According to rSCAN, B$_{2}$NP [P-4m2] ((001) in-plane biaxial strain of +2%, no out-of-plane cell relaxation) has a computed minimum direct band gap of 0.745 eV.

According to hybrid DFT (HSE06), Al$_{3}$Ga$_{3}$P$_{2}$Sb$_{4}$ [P3m1] has a computed minimum direct band gap of 0.216 eV.

According to QSGW, 1T-tin diselenide [P-3m1] has a computed minimum direct band gap of 2.139 eV. In experiments on it, the smallest direct gap is 1.62 eV (CdI2 type, single crystal, 300 K, forbidden direct transitions, optical absorption edge).

At the hybrid DFT (HSE06) level, CdKRbS$_{2}$ [I-4m2] shows a computed minimum direct band gap of 2.030 eV.

At the DFT (r2SCAN) level, LN-type zinc metastannate (ε$_{biax}$ = +1% in the (11-20) plane) shows a computed minimum direct band gap of 1.880 eV. Experiment gives unstrained ZnSnO3 (R3c) a band gap of 3.4 eV.

According to RS-DDH, CdO$_{8}$S$_{2}$Sr [R-3] has a computed minimum direct band gap of 8.464 eV.

At the r2SCAN0 level, cesium nitrate (CsNO$_{3}$) [R32] shows a computed minimum direct band gap of 6.454 eV.

At the DFT (r2SCAN) level, BrCaI$_{2}$K [P1] (ε$_{biax}$ = +1% in the (001) plane) shows a computed minimum direct band gap of 4.787 eV.

According to hybrid DFT (HSE06), HgAsP [R3m] has a computed minimum direct band gap of 1.520 eV.

At the PBE0-1/3 level, ordered In$_{0.25}$Al$_{0.75}$As$_{0.25}$Sb$_{0.75}$ [Cm] (P = 2 GPa) shows a computed minimum direct band gap of 2.168 eV.

At the hybrid DFT (HSE06) level, ordered Hf$_{0.5}$Zr$_{0.5}$SnSe$_{4}$ [I-4m2] (in the HfZrSn$_{2}$S$_{8}$ lattice) shows a computed minimum direct band gap of 1.939 eV.

At the DD-RSH-CAM level, Cu$_{2}$KRbTe$_{4}$Zr [P2] shows a computed minimum direct band gap of 2.481 eV.